Compound & Case & Theory & Remark & Result \\
\hline
amorphous oxide with a metal composition of In:Ga:Zn = 1:4:1 & O atom (bonded to 2 Ga and 1 Zn; 2.48 Å from the defect) at an O vacancy holding two H (charge 0; as two H on metals; the missing O was bonded to 2 Ga and 1 Zn; nearest metals Ga at 1.8 Å, Ga at 2.4 Å, Zn at 2.6 Å, Ga at 3.0 Å and Ga at 3.6 Å) & LAK on r2SCAN geometries & such values missed their lab check; a learned potential made the glass; includes a lasting rearrangement of the glass & NQCC C_Q for ¹⁷O 3.96 MHz \\
aqueous oxidation of the Si-P bond of SiH2(OH)-PH2 (a cluster model of phosphorus-doped silicon) by H2O2 & 3 further explicit waters, etchant at 1 mol/L, a second alternative to the lowest path found, multistep oxidation & ωB97M-V/C-PCM//B3LYP-D4 & this method missed its lab check; probably too high, as this functional overestimates saddles with a long O-O bond & Gibbs free energy barrier at 25 °C (largest rise from the reactants or any preceding minimum) 122.6 kJ mol⁻¹ \\